{"formula": "tetragonal MoNbN", "sg": "P4/nmm, No. 129", "case": "(100) surface, film thickness 9.2 Å", "xc": "DFT (r2SCAN)", "density of states within about 0.2 eV of the Fermi energy [states/eV per atom]": 0.528}
{"formula": "monoclinic Cu4Au3Rh", "sg": "C2/m, No. 12", "xc": "DFT-PBEsol", "remark": "doubtful: it relaxed to a cell whose proportions differ from the given one's by over 8%", "density of states within about 0.2 eV of the Fermi energy [states/eV per atom]": 0.327, "modulus of rigidity (Hill average) [GPa]": 52.69, "Young's modulus (Voigt–Reuss–Hill average) [GPa]": 144.3, "elastic modulus C11 [GPa]": 256.8, "elastic modulus C12 [GPa]": 131.6, "elastic modulus C13 [GPa]": 172.5}
{"formula": "hexagonal Ni2CoRu", "sg": "P-6m2, No. 187", "case": "(11-20) surface, film thickness 3.8 Å", "xc": "hybrid DFT (HSE06)", "remark": "doubtful: the run may have ended in a false, metastable or unconverged electronic or spin state", "density of states within about 0.2 eV of the Fermi energy [states/eV per atom]": 0.304, "spin polarisation near the Fermi level [%]": 10.51, "maximum local spin moment [μ_B]": 2.220}
{"formula": "tetragonal RuTaZr", "sg": "I4mm, No. 107", "xc": "hybrid DFT (HSE06)", "density of states within about 0.2 eV of the Fermi energy [states/eV per atom]": 0.289, "average vF [10⁵ m/s]": 7.274}
{"formula": "Ta3NbP4", "sg": "Imm2", "case": "(100) surface, 4.9 Å film", "xc": "hybrid DFT (HSE06)", "density of states within about 0.2 eV of the Fermi energy [states/eV per atom]": 0.601}
{"formula": "ScLa4", "case": "(110)-cut slab, ~8 Å thick ({100} of the parent cubic lattice)", "xc": "vdW-DF-cx", "density of states within about 0.2 eV of the Fermi energy [states/eV per atom]": 1.648}
{"formula": "cubic InMgLi2", "sg": "Fm-3m, No. 225", "case": "(110) surface, film thickness 11.7 Å", "xc": "HSE12s+SOC", "remark": "doubtful", "density of states within about 0.2 eV of the Fermi energy [states/eV per atom]": 0.320}
{"formula": "BiSc3Te2", "case": "(001)-cut slab, around 12 Å in thickness, indices relative to the ordered structure's axes", "xc": "mBEEF", "density of states within about 0.2 eV of the Fermi energy [states/eV per atom]": 0.751}
{"formula": "tetragonal SnZn2Mg3", "sg": "P4/mmm, No. 123", "case": "(110) surface, film thickness 7.0 Å", "xc": "DFT-PBEsol", "density of states within about 0.2 eV of the Fermi energy [states/eV per atom]": 0.380}
{"formula": "orthorhombic Al2CoY", "sg": "Cmcm, No. 63", "case": "(001) surface, film thickness 10.5 Å", "xc": "DFT-PBEsol", "density of states within about 0.2 eV of the Fermi energy [states/eV per atom]": 0.598}
{"formula": "hexagonal CuSc3Mg3Ge2", "sg": "P-62m, No. 189", "xc": "DFT-PBEsol", "density of states within about 0.2 eV of the Fermi energy [states/eV per atom]": 0.395}
{"formula": "cubic InRhRuTi", "sg": "F-43m, No. 216", "xc": "hybrid DFT (HSE06)", "density of states within about 0.2 eV of the Fermi energy [states/eV per atom]": 0.070}
{"formula": "orthorhombic TiHf2N", "sg": "Immm, No. 71", "case": "(010) surface, film thickness 8.1 Å", "xc": "r²SCAN+SOC", "density of states within about 0.2 eV of the Fermi energy [states/eV per atom]": 0.680}
{"formula": "Cu2Pt", "case": "(001)-cut slab, ~11 Å thick, outermost Cu replaced by Ni", "xc": "DFT (r2SCAN)", "density of states within about 0.2 eV of the Fermi energy [states/eV per atom]": 0.694, "spin polarisation near the Fermi level [%]": -47.55, "maximum local spin moment [μ_B]": 1.073}
{"formula": "monoclinic TaHfSe2Te2", "sg": "P2/m, No. 10", "case": "2D slab, layer count 1", "xc": "rMGGAC", "density of states within about 0.2 eV of the Fermi energy [states/eV per atom]": 0.434}
{"formula": "NiPtFe", "case": "(100)-cut slab, approximately 8 Å thick, indexed in the ordered unit cell, with Mn on the outermost Fe sites", "xc": "DFT (r2SCAN)", "density of states within about 0.2 eV of the Fermi energy [states/eV per atom]": 0.625, "spin polarisation near the Fermi level [%]": -47.79, "maximum local spin moment [μ_B]": 3.997}
{"formula": "Ca2BiAs", "sg": "P4/mmm", "case": "(110) surface, 7.5 Å film", "xc": "DFT (r2SCAN)", "density of states within about 0.2 eV of the Fermi energy [states/eV per atom]": 0.609}
{"formula": "rhombohedral Pd2Mo", "sg": "R-3m, No. 166", "case": "(0001) surface, film thickness 20.2 Å", "xc": "DFT (r2SCAN)", "density of states within about 0.2 eV of the Fermi energy [states/eV per atom]": 0.998}
{"formula": "tetragonal ThAsS", "sg": "P4/nmm, No. 129", "case": "(101) surface, film thickness 3.6 Å", "xc": "DFT-PBEsol", "density of states within about 0.2 eV of the Fermi energy [states/eV per atom]": 0.904}
{"formula": "MgRuNiGa", "sg": "F-43m", "xc": "hybrid DFT (HSE06)", "density of states within about 0.2 eV of the Fermi energy [states/eV per atom]": 0.294, "average vF [10⁵ m/s]": 7.613}
{"formula": "ZnAuPdMg", "case": "(110)-cut slab, film thickness ~13 Å", "xc": "DFT (r2SCAN)", "density of states within about 0.2 eV of the Fermi energy [states/eV per atom]": 0.381}
{"formula": "NbGeTe4", "sg": "Cmc21", "case": "sheet, 1 layer", "xc": "HSE06+D3(BJ)", "density of states within about 0.2 eV of the Fermi energy [states/eV per atom]": 0.347}
{"formula": "TiHfC2", "case": "(100)-cut slab, ~10 Å slab cut parallel to {110} of the cubic parent structure, with Nb occupying the outermost Ti sites", "xc": "DFT-PBEsol", "density of states within about 0.2 eV of the Fermi energy [states/eV per atom]": 0.404}
{"formula": "cubic InPtMg", "sg": "F-43m, No. 216", "xc": "r²SCAN+SOC", "density of states within about 0.2 eV of the Fermi energy [states/eV per atom]": 0.434, "average vF [10⁵ m/s]": 8.939}
{"formula": "cubic PoSe3", "sg": "Im-3m, No. 229", "case": "(001) surface, film thickness 17.6 Å", "xc": "SCAN+rVV10", "density of states within about 0.2 eV of the Fermi energy [states/eV per atom]": 0.577}
{"formula": "ScTiIrNi", "sg": "F-43m", "case": "(110) surface, 6.6 Å film", "xc": "DFT (r2SCAN)", "density of states within about 0.2 eV of the Fermi energy [states/eV per atom]": 0.800}
{"formula": "hexagonal La3CSb", "sg": "P63/mmc, No. 194", "case": "(10-10) surface, film thickness 6.0 Å", "xc": "hybrid DFT (HSE06)", "density of states within about 0.2 eV of the Fermi energy [states/eV per atom]": 0.778}
{"formula": "VCr4Al", "sg": "P4/mmm", "xc": "DFT (r2SCAN)", "remark": "doubtful", "density of states within about 0.2 eV of the Fermi energy [states/eV per atom]": 0.498, "spin polarisation near the Fermi level [%]": 18.39, "maximum local spin moment [μ_B]": 2.209}
{"formula": "hexagonal Nb2TiC", "sg": "P63/mmc, No. 194", "xc": "r²SCAN+SOC", "density of states within about 0.2 eV of the Fermi energy [states/eV per atom]": 1.087}
{"formula": "tetragonal Rh2Ti2La", "sg": "I4/mmm, No. 139", "case": "(100) surface, film thickness 6.4 Å", "xc": "r²SCAN+D3(BJ)-ATM+SOC", "density of states within about 0.2 eV of the Fermi energy [states/eV per atom]": 1.315}
{"formula": "tetragonal Au5Pd4", "sg": "I4/mmm, No. 139", "case": "(100) surface, film thickness 12.8 Å", "xc": "HSE03", "remark": "doubtful", "density of states within about 0.2 eV of the Fermi energy [states/eV per atom]": 0.390}
{"formula": "rhombohedral SnCd4S4Se", "sg": "R3m, No. 160", "xc": "DFT (r2SCAN)", "density of states within about 0.2 eV of the Fermi energy [states/eV per atom]": 0.078}